Hf3Te2 [I4/mmm] / r²SCAN+rVV10 / ρ 10.60 g/cm^3 / decomposition energy ΔE_d (compound minus competing phases) -31 meV atom⁻¹ / cohesive energy 5.72 eV/atom / electronic density of states at the Fermi level N(E_F) 0.38 per eV per atom
Zr4MgN5 [I4/m] / r2SCAN / ρ 6.49 g/cm^3 / decomposition energy ΔE_d (compound minus competing phases) 13 meV atom⁻¹ / cohesive energy 6.66 eV/atom / electronic density of states at the Fermi level N(E_F) 0.21 per eV per atom
Ir3Li [Imm2] / r2SCAN / ρ 17.82 g/cm^3 / decomposition energy ΔE_d (compound minus competing phases) -44 meV atom⁻¹ / cohesive energy 5.92 eV/atom / electronic density of states at the Fermi level N(E_F) 0.66 per eV per atom
Mg3TeO6 [R-3] / r²SCAN+rVV10 / ρ 4.53 g/cm^3 / decomposition energy ΔE_d (compound minus competing phases) -47 meV atom⁻¹ / cohesive energy 4.90 eV/atom [lab value: density = 4.45 g/cm³ (single crystal, X-ray density, X-ray diffraction)]
PtK2As [Cmcm] / r2SCAN / ρ 5.30 g/cm^3 / decomposition energy ΔE_d (compound minus competing phases) -32 meV atom⁻¹ / cohesive energy 3.13 eV/atom / electronic density of states at the Fermi level N(E_F) 0.30 per eV per atom
CoTmO3 [Pnma] / r²SCAN+rVV10 / ρ 9.34 g/cm^3 / decomposition energy ΔE_d (compound minus competing phases) -33 meV atom⁻¹
HgSb2 [I4122] / r²SCAN+rVV10 / ρ 7.71 g/cm^3 / decomposition energy ΔE_d (compound minus competing phases) 73 meV atom⁻¹ / cohesive energy 2.02 eV/atom / electronic density of states at the Fermi level N(E_F) 0.17 per eV per atom
CuNa2O2 [Cmc21] / r2SCAN / ρ 3.88 g/cm^3 / decomposition energy ΔE_d (compound minus competing phases) 12 meV atom⁻¹ / cohesive energy 3.58 eV/atom